DFT results

When monoclinic Tl2UI4F2 (No. 12) is calculated with r²SCAN+U, the volume is 36.1 Å³ per atom.

We ran r²SCAN on La2Y2Si2O (I4/mmm) and found that its colour CIELAB (L*) is 71, its colour CIELAB (a*) is 3, its colour CIELAB (b*) is 2 and its colour CIELAB (C*) is 3.

We ran r²SCAN on monoclinic Sc3MnSi3 (scandium manganese silicide) (No. 12) and found that its electrons per atom (filled shells, Sc 3d) is 1.9, its band centre from the Fermi level (filled shells, Sc 3d) is -1.84 eV, its electrons per atom (filled shells, Mn 3d) is 5.8, its band centre from the Fermi level (filled shells, Mn 3d) is -2.68 eV, its electrons per atom (filled shells, Si 3p) is 3.2 and its band centre from the Fermi level (filled shells, Si 3p) is -3.14 eV.

When monoclinic RbLiSnS2 (rubidium lithium tin sulfide) (No. 12) is calculated with HSE06, the calculated band gap is 2.06 eV.

We ran r²SCAN on tetragonal Fr2SrTa2O7 (francium strontium tantalum oxide) (No. 139) and found that its volume is 17.1 Å³ per atom.

We ran r²SCAN on K3NaMo2O8 (C2/c) and found that its mean Bader basin volume (K) is 19.5 Å³, its mean Bader basin volume (Na) is 8.3 Å³, its mean Bader basin volume (Mo) is 11.0 Å³ and its mean Bader basin volume (O) is 18.5 Å³.

When Th3Au2Si4 (C2/m) is calculated with r²SCAN, the volume is 21.6 Å³ per atom.

When rhombohedral Ca2Pd15Ag2 intermetallic (No. 166) is calculated with r²SCAN, the electrons per atom (filled shells, Pd 4d) is 9.4, the band centre from the Fermi level (filled shells, Pd 4d) is -2.49 eV, the electrons per atom (filled shells, Ag 4d) is 9.9 and the band centre from the Fermi level (filled shells, Ag 4d) is -4.24 eV.

When monoclinic C9H14O5 (No. 4) is calculated with r²SCAN+rVV10, the shear modulus is 5.7 GPa, the Young's modulus is 14.7 GPa, the Poisson ratio is 0.29, the density is 1.45 g/cm³, the hydrostatic bulk modulus is 11.7 GPa and the universal anisotropy index is 0.80.

We ran r²SCAN+rVV10 on 3R-NbSe2 (R3m) and found that its log moment slope with log volume is 1.05 and its hydrostatic bulk modulus is 35.2 GPa. In the lab, NbSe2 (P63/mmc) shows a bulk modulus of 41 GPa.

When monoclinic Sr2Ca2Mn3FeO12 (No. 6) is calculated with r²SCAN+U, the net magnetic moment is 0.35 μB per atom.

When monoclinic Sr2PtCl8 (strontium platinum chloride) (No. 12) is calculated with r²SCAN+rVV10, the formation energy is -1.85 eV per atom.